First-principles data

With DD-r2SCANH+SOC, we obtain for Cs3Ag2Cl2Br3 (I4/mmm) (+1% uniaxial strain along [110]) a calculated energy gap of 5.38 eV.